Calculated properties

r2SCAN meta-GGA gives Tb2Al (Pnma, no. 62) an electric field gradient (EFG) Vzz at aluminum nuclei of -0.94 ×10²¹ V/m², an Al quadrupolar asymmetry parameter ηQ of 0.54, an abs(CQ) for Al of 3.33 MHz and a highest pure quadrupole resonance frequency of aluminum of 0.950 MHz. r2SCAN meta-GGA gives Rb6AmO6 (R-3, no. 148) an effective density of states at the valence band edge at room temperature of 6.4e+20 per cm³, a splitting between the top valence band and the next same-spin band of 0.00 eV and an energy distance to the opposite-spin VBM of 0.95 eV. r²SCAN+rVV10 gives Cs2LiCmAt6 (Fm-3m) an electric field gradient (EFG) Vzz at cesium nuclei of 0.00 ×10²¹ V/m², an electric field gradient (EFG) Vzz at lithium nuclei of 0.00 ×10²¹ V/m², an electric field gradient (EFG) Vzz at astatine nuclei of 31.6 ×10²¹ V/m² and an At quadrupolar asymmetry parameter ηQ of 0.00. r2SCAN meta-GGA gives YCuBC (P4/nmm, no. 129) a minimum boron–carbon bond distance d_min of 1.45 Å, a minimum copper–boron bond distance d_min of 2.24 Å and a minimum yttrium–carbon bond distance d_min of 2.42 Å. r²SCAN shifted to the HSE06 gap + SOC gives LiTl2AgTe4 (I-4, no. 82) a zero-frequency electronic refractive index of 3.46, an ion-clamped dielectric constant of 12.0, an index of refraction at 589 nm of 3.08, a Δn(λ → ∞) of 0.055, a birefringence Δn at 589 nm of 0.009 and a direct optical absorption onset E_onset at 1 μm⁻¹ of 0.56 eV. r2SCAN meta-GGA predicts that BaIrO2 (Cmcm) has a g(EF) of 0.23 per eV per atom. r2SCAN meta-GGA predicts that Pd3Pt6Ag (P-3m1) has a formation enthalpy of -0.03 eV/atom. r2SCAN meta-GGA gives YSc2Pd4Ga (R-3m, no. 166) an electric field gradient (EFG) Vzz at gallium nuclei of -2.27 ×10²¹ V/m², a Ga quadrupolar asymmetry parameter ηQ of 0.00, an abs(CQ) for Ga of 9.37 MHz and a highest pure quadrupole resonance frequency of gallium of 4.69 MHz. r²SCAN+U predicts that Pu2OCl3 (C2/m, no. 12) has a highest spin moment in any atom-centred sphere of 4.61 μ_B. r²SCAN+rVV10 predicts that In2SiTe (I-42d, no. 122) has a conduction-band density-of-states effective mass of 0.066 mₑ, an effective density of states in the conduction band at room temperature of 4.2e+17 per cm³, a spacing of the two lowest CBs of 0.47 eV, a mh* of 0.37 mₑ, a hole DOS effective mass of 1.0 mₑ and an effective density of states at the valence band edge at room temperature of 2.5e+19 per cm³. r²SCAN+U gives CsFeF3 (Cmmm) an electric field gradient (EFG) Vzz at cesium nuclei of -1.97 ×10²¹ V/m², a Cs quadrupolar asymmetry parameter ηQ of 0.03, an abs(CQ) for Cs of 0.164 MHz, a highest pure quadrupole resonance frequency of cesium of 0.035 MHz, an electric field gradient (EFG) Vzz at iron nuclei of 21.1 ×10²¹ V/m² and a Fe quadrupolar asymmetry parameter ηQ of 0.06. r²SCAN+rVV10 gives Rb2Sc2TiS6 (C2/m) a hole eff. mass (b direction) of 0.41 mₑ, a mh* along a of 0.43 mₑ and an effective hole mass along the ab-plane normal of 26 mₑ.